Simulation summary

tetragonal CuAl₂ (copper dialuminide) (No. 140), bromine interstitial (Brᵢ), minimum-energy Br site, neighbors: 4 Al and 4 Cu, with Al dislodged from host lattice sites; DFT (r2SCAN); Bader charge of Br -1.16 e; Bader volume of Br 23.3 Å³